At the r²SCAN on r²SCAN+rVV10 geometries level, a surface O atom (bonded to H and Hf, and to Ta of the adsorbate; donating an H bond to O; level with the adsorbate-free surface's top heavy atom) beside the adsorbed product of the step O-H* + Ta(NMe2)5 → O-Ta(NMe2)4* + HNMe2 on am-HfO$_2$ with a surface OH concentration of 6.7 per nm² (adsorbed at a surface density of 0.84 × 10¹⁴ per cm²) (remark: one small patch, and a learned potential made the glass; the product may have lower forms) shows a Bader charge of O (ground state) of -1.32 e and a Bader charge of O (with the core hole, counting its charge) of -1.03 e.